RuO4/monoclinic HfO2(001) adsorption system, bare surface, associative (non-dissociative) adsorption at 0.95 nm⁻² / r2SCAN+rVV10 (remark: the surface is metastable, as it has a lower form; a bond of the surface opens) / shortest bond from adsorbate O to surface Hf 2.14 Å / shortest bond from adsorbate Ru to surface O 1.92 Å / shortest bond from adsorbate O to surface O 1.43 Å / largest change in Ru-O bond length on adsorption 0.262 Å